First-principles data

Crystal; Symmetry; System; Method; Volume [Å³/atom]
GeSn2N4; Pm; at 6 GPa; DFT-PBEsol; 14.0